First-principles data

Formula, Symmetry, System, Method, Result
trigonal Mg4H2O5, "P-3m1, no. 164", uniaxial strain ε = +1.5% along [1-100], PET-OMAD-S+D3(BJ) (machine-learned potential), energy difference ΔE with respect to the unstrained lattice 1.489 meV per atom; uniaxial stress σ (positive in tension) 3.749 GPa
rhombohedral ZnHgTe2 (zinc mercury telluride), "R3m, no. 160", -2% equibiaxial strain in (0001), DFT-LDA, energy difference ΔE with respect to the unstrained lattice 6.906 meV per atom; mean in-plane stress (negative in compression) -1.844 GPa
orthorhombic MgZn5O6 (magnesium zinc oxide), "C222, no. 21", uniaxial strain ε = -1.5% along [001], SevenNet-0 (machine-learned potential), energy difference ΔE with respect to the unstrained lattice 0.429 meV per atom; uniaxial stress σ (positive in tension) -0.719 GPa
orthorhombic tridymite (SiO2), C2221, "+3% uniaxial strain along [010], other dimensions held", Vashishta (force field), energy difference ΔE with respect to the unstrained lattice 2.371 meV per atom; uniaxial stress σ (positive in tension) 1.724 GPa
rhombohedral ScBiAl2O6 (scandium bismuth aluminum oxide), "R3, no. 146", "+3% biaxial strain in (0001), no Poisson relaxation", SevenNet-l3i5 (machine-learned potential), energy difference ΔE with respect to the unstrained lattice 25.26 meV per atom; mean in-plane stress (negative in compression) 11.80 GPa
monoclinic SrAl4O7 (strontium aluminum oxide), "C2/c, no. 15", uniaxial strain ε = -2.4% along [100], CHGNet 0.3.0 (machine-learned potential), energy difference ΔE with respect to the unstrained lattice 2.361 meV per atom; uniaxial stress σ (positive in tension) -2.332 GPa
cubic ErS (erbium sulfide), "F-43m, no. 216", "-2.25% biaxial strain in (001), no Poisson relaxation", PET-OMat-S (machine-learned potential), energy difference ΔE with respect to the unstrained lattice 11.37 meV per atom; mean in-plane stress (negative in compression) -3.054 GPa
monoclinic Pd2Ni2SiGe3, "Pm, no. 6", -2% equibiaxial strain in (001), SevenNet-0 (machine-learned potential), energy difference ΔE with respect to the unstrained lattice 4.328 meV per atom; mean in-plane stress (negative in compression) -2.340 GPa
orthorhombic Ti-Ga-Al compound Ti2GaAl, "Cmmm, no. 65", -1.5% equibiaxial strain in (100), PET-OMat-S (machine-learned potential), energy difference ΔE with respect to the unstrained lattice 4.477 meV per atom; mean in-plane stress (negative in compression) -3.000 GPa
trigonal WMoN2 (tungsten molybdenum nitride), "P-3m1, no. 164", -1.5% equibiaxial strain in (0001), SevenNet-l3i5 (machine-learned potential), energy difference ΔE with respect to the unstrained lattice 8.846 meV per atom; mean in-plane stress (negative in compression) -9.585 GPa
zinc-blende GaSb, F-43m, "+3% uniaxial strain along [111], other dimensions held", DFT-LDA, energy difference ΔE with respect to the unstrained lattice 8.011 meV per atom; uniaxial stress σ (positive in tension) 3.029 GPa
monoclinic Bi4AsTe4Cl, "C2/m, no. 12", "-3% biaxial strain in (100), no Poisson relaxation", PET-MAD-S 1.6+D3(BJ) (machine-learned potential), energy difference ΔE with respect to the unstrained lattice 16.06 meV per atom; mean in-plane stress (negative in compression) -2.774 GPa
rock-salt InSb, "Fm-3m, no. 225", "under uniaxial strain of +1% in the [111] direction, other dimensions fixed", GGA-PBEsol, energy difference ΔE with respect to the unstrained lattice 0.416 meV per atom; uniaxial stress σ (positive in tension) 0.571 GPa
HfZrS4, P-3m1, "+1.6% biaxial strain in the (0001) plane, other dimensions held", DFT-LDA, energy difference ΔE with respect to the unstrained lattice 5.509 meV per atom; mean in-plane stress (negative in compression) 2.661 GPa
rhombohedral Na5Cl4Br, "R-3m, no. 166", "-2.25% biaxial strain in (0001), no Poisson relaxation", PET-OMat-S (machine-learned potential), energy difference ΔE with respect to the unstrained lattice 4.141 meV per atom; mean in-plane stress (negative in compression) -1.322 GPa
BaSrTi2O6, P4/mmm, "+3% biaxial strain in the (001) plane, other dimensions held", rigid-ion Morse (force field), energy difference ΔE with respect to the unstrained lattice 23.15 meV per atom; mean in-plane stress (negative in compression) 9.152 GPa
K5AgS3, P-62m, "+1.5% biaxial strain in the (0001) plane, other dimensions held", GGA-PBE, energy difference ΔE with respect to the unstrained lattice 1.578 meV per atom; mean in-plane stress (negative in compression) 0.764 GPa
cubic Ba2ZrTiO6 (barium zirconium titanium oxide), "Fm-3m, no. 225", "under uniaxial strain of -1.5% in the [110] direction, other dimensions fixed", AM05, energy difference ΔE with respect to the unstrained lattice 3.061 meV per atom; uniaxial stress σ (positive in tension) -4.870 GPa
CuPt-ordered InGaAs2, "R3m, no. 160", +3% equibiaxial strain in (0001), GGA-PBEsol, energy difference ΔE with respect to the unstrained lattice 16.61 meV per atom; mean in-plane stress (negative in compression) 3.404 GPa
orthorhombic perovskite BaTiO3, -, uniaxial strain ε = -0.8% along [100], PET-MAD-S 1.6 (machine-learned potential), energy difference ΔE with respect to the unstrained lattice 0.532 meV per atom; uniaxial stress σ (positive in tension) -1.630 GPa
trigonal TiPtSe2Te2, "P3m1, no. 156", -0.75% equibiaxial strain in (0001), PBE+D3(BJ), energy difference ΔE with respect to the unstrained lattice 1.058 meV per atom; mean in-plane stress (negative in compression) -0.996 GPa
gamma-brass Cu5Zn8, -, +1% equibiaxial strain in (001), GGA-PBE, energy difference ΔE with respect to the unstrained lattice 1.350 meV per atom; mean in-plane stress (negative in compression) 1.835 GPa
monoclinic ZrTiO4 (zirconium titanium oxide), "C2/m, no. 12", uniaxial strain ε = +0.8% along [010], MACE-MPA-0+D3(BJ) (machine-learned potential), energy difference ΔE with respect to the unstrained lattice 0.500 meV per atom; uniaxial stress σ (positive in tension) 1.478 GPa
Ga4AlN5, I-4m2, +1.5% biaxial strain in the (100) plane, SevenNet-l3i5 (machine-learned potential), energy difference ΔE with respect to the unstrained lattice 5.982 meV per atom; mean in-plane stress (negative in compression) 5.489 GPa
tetragonal Ge3C, "P-4m2, no. 115", shear strain of +1.2% between the [100] and [001] directions, PET-OMat-S (machine-learned potential), energy difference ΔE with respect to the unstrained lattice 0.519 meV per atom; σ_shear 0.834 GPa
monoclinic Ge4Si, "C2/m, no. 12", +1.6% equibiaxial strain in (100), Tersoff (force field), energy difference ΔE with respect to the unstrained lattice 6.168 meV per atom; mean in-plane stress (negative in compression) 2.722 GPa
rhombohedral ZnSiN2, "R3m, no. 160", +2.4% equibiaxial strain in (0001), PET-OMat-S+D3(BJ) (machine-learned potential), energy difference ΔE with respect to the unstrained lattice 13.62 meV per atom; mean in-plane stress (negative in compression) 8.424 GPa
tetragonal MgCd4Se5 (magnesium cadmium selenide), "I-4m2, no. 119", uniaxial strain ε = +2% along [110], PET-OMAD-S (machine-learned potential), energy difference ΔE with respect to the unstrained lattice 0.845 meV per atom; uniaxial stress σ (positive in tension) 0.501 GPa
hexagonal Co-Ni-Cu compound CoNi4Cu5, "P-6m2, no. 187", +3% equibiaxial strain in (0001), EAM (force field), energy difference ΔE with respect to the unstrained lattice 18.29 meV per atom; mean in-plane stress (negative in compression) 7.685 GPa
trigonal Ga2NP, "P3m1, no. 156", -1% equibiaxial strain in (0001), PET-OMAD-S (machine-learned potential), energy difference ΔE with respect to the unstrained lattice 2.171 meV per atom; mean in-plane stress (negative in compression) -2.180 GPa
tetragonal W3MoO12 (tungsten molybdenum oxide), "P4/mmm, no. 123", -2.4% equibiaxial strain in (110), GGA-PBEsol, energy difference ΔE with respect to the unstrained lattice 23.83 meV per atom; mean in-plane stress (negative in compression) -11.68 GPa
AlB3P4, P-43m, "+4.5% uniaxial strain along [111], other dimensions held", GFN1-xTB (tight binding), energy difference ΔE with respect to the unstrained lattice 20.08 meV per atom; uniaxial stress σ (positive in tension) 9.451 GPa